Computed values

HSE06 predicts that Ga5TiIn3Sb9 (space group P1, no. 1) (close pair) has a calculated widest gap near the Fermi level of 0.933 eV, a calculated gap between filled and empty levels of 0.933 eV, a net spin moment of the cell of 2 μB, a largest spin moment on one atom of 0.991 μB and an interaction energy of the pair (negative for attraction) of 0.008 eV.
HSE06 predicts that oxygen incorporated on the nitrogen sublattice (next to 2 Al, 3 In and 1 Sc) in AlIn3Sc2N6 (space group P2/m, no. 10) (1 in 12) has a calculated widest gap near the Fermi level of 1.363 eV and a calculated gap between filled and empty levels of 0.000 eV.
LDA predicts that KSb4F13 (space group I-4, no. 82) has a calculated widest gap near the Fermi level of 4.653 eV and a calculated gap between filled and empty levels of 4.653 eV.
HSE06 gives a neutral O vacancy (site 1 of 2) in Ac2ZnMnO6 (space group C2/m) (30-atom cell) (remark: doubtful: the moment doesn't fit the electron count, so bands are partly filled on this k-mesh) a calculated widest gap near the Fermi level of 1.840 eV, a calculated gap between filled and empty levels of 0.000 eV, a net spin moment of the cell of 10 μB and a largest spin moment on one atom of 3.298 μB.
HSE06 predicts that a neutral phosphorus vacancy (site 5 of 5) in Ba2P7I (space group P21/m, no. 11) (40-atom cell) has a calculated widest gap near the Fermi level of 1.324 eV, a calculated gap between filled and empty levels of 1.324 eV, a net spin moment of the cell of 1 μB and a largest spin moment on one atom of 0.315 μB.
DD-r2SCANH gives copper incorporated on the zinc sublattice in Zn2Hg2MgSe5 (space group I-4m2, no. 119) (1 in 10) a calculated widest gap near the Fermi level of 0.765 eV, a net spin moment of the cell of 1 μB and a largest spin moment on one atom of 0.272 μB.
r²SCAN gives a neutral tellurium vacancy in CrCsTe2 (space group R-3m, no. 166) (28-atom cell) a calculated widest gap near the Fermi level of 0.255 eV and a calculated gap between filled and empty levels of 0.000 eV.
PBEsol+D3(BJ) gives a neutral lead vacancy (next to 3 S and 3 Se) in Pb3Mg2S4Se (space group C2/m, no. 12) (30-atom cell) a calculated widest gap near the Fermi level of 0.792 eV and a calculated gap between filled and empty levels of 0.000 eV.